Computed values

(100)-oriented tetragonal Ga3NP2 surface (space group I-4m2, tetragonal), d_slab = 5.5 Å | PBEsol+D3(BJ) | valence band maximum below the vacuum level 4.89 eV